Task: estimate the r2SCAN result for ZnKP (P63/mmc).
Answer: ΔH_f -0.59 eV per atom

Task: estimate the r²SCAN+rVV10 result for NaPH2 (P21/m).
Answer: net spin moment 0.00 μB per atom

Task: estimate the DD-RSH-CAM with spin-orbit coupling result for Mg2CaSb2 (P-3m1).
Answer: computed E_g^dir − E_g (DD-RSH-CAM) 0.71 eV

Q: What does DD-r²SCANH with spin-orbit coupling give for Pb5Ba3S8 (R3m)?
A: The computed band gap E_g is 1.52 eV.

Task: estimate the HSE06 result for NaI2O4F3 (C2/m).
Answer: net spin moment 0.00 μB per atom

Task: estimate the r2SCAN result for La3Ge2Cl (Immm).
Answer: net spin moment 0.00 μB per atom

Q: What does r²SCAN, fully quasi-harmonic give for Be2C (Fm-3m)?
A: The orientationally averaged coefficient of linear thermal expansion α_L at 300 K from fully quasiharmonic r²SCAN calculations is 7.4 ppm/K.
When it is measured, the linear thermal expansion coefficient is 10.5 10⁻⁶/K (293 to 873 K).

Q: What does r²SCAN+rVV10 give for BeC2N3 (C2/m)?
A: The ΔH_f is 0.21 eV per atom.

Q: What does r²SCAN+rVV10 give for GeS (Cmcm)?
A: The net spin moment is 0.00 μB per atom.

Q: What does r²SCAN+rVV10 give for ZnGaON (Pmn21)?
A: The static k value is 9.5.

Task: estimate the r2SCAN result for Li2Mg2HgCd5 (Amm2).
Answer: total solar absorptance of a smooth, flat surface 22 %, −Re(ε)/Im(ε) at a wavelength of 300 nm 2.61, optical reflectance for 300 nm light 79 %, luminous transmittance in daylight (10 nm film) 16 %, 300 nm reflectivity contrast between light polarizations 2 points and second-highest principal plasma energy divided by the highest 0.96

Q: What does r²SCAN+rVV10 give for Sr3OI3Cl (P-1)?
A: The ΔH_f is -2.39 eV per atom.

Task: estimate the r²SCAN+rVV10 result for SnCaSb2Br4 (P21/m).
Answer: conduction-band effective mass 0.42 m_0

Q: What does a learned potential, harmonic, on a structure that the potential relaxed and DFT didn't give for KBSe2 (C2/m) (element: K)?
A: The minimum optical mode frequency at Γ from a machine-learning force field (MLFF, imaginary modes negative) is 32 cm^-1, the highest Γ-point phonon frequency without LO-TO splitting (machine-learning potential) is 727 cm^-1, the phonon ω_min over cell-doubling q (ML potential, < 0 if imaginary) is -19 cm^-1 and the maximum phonon frequency (machine-learning potential) is 741 cm^-1.

Task: estimate the r2SCAN result for CuNaS4 (P2/m).
Answer: second-highest principal plasma energy divided by the highest 0.94 and CIELAB a* − b* -2

Q: What does r2SCAN give for WSnCu6Se8 (F-43m) (remark: without LO-TO splitting)?
A: The ω_max(Γ) is 288 cm^-1.